Computed values

HSE06 hybrid DFT predicts that the titanium-calcium pair (Ti(Ga)–Ca(Ga)) in monoclinic gallium(III) oxide (charge +1, spin 1/2, on the Ga site with 6 O at a mean 2.00 Å and the Ga site with 6 O at a mean 2.00 Å, about C1 symmetry, nucleus: Ca with 6 O at 2.14 to 2.30 Å, part of the defect, 2.3 Å from the atom with the most spin) (remark: the sign means little, as η is near 1) has a ⁴³Ca quadrupolar coupling constant C_Q of -3.89 MHz and a nuclear quadrupole coupling asymmetry η of 0.92.
DD-PBE0 on HSE06 geometries predicts that Ca on Al's site next to Zn on Al's site in wurtzite AlN in P63mc (charge 0, spin 1, about C1 symmetry, nucleus: Ca with 5 N at 2.17 to 2.82 Å, part of the defect, 2.23 Å from the atom with the most spin) has a ⁴³Ca quadrupolar coupling constant C_Q of -3.43 MHz and an atomic spin population (Voronoi partitioning) of 0.085 electrons.